* ZnIrSr2 in R3m, No. 160, La incorporated on the Sr sublattice (site 1 of 2), site fraction 1/14: r²SCAN density of states N(E) averaged over approximately EF ± 0.4 eV 0.581 states/eV per atom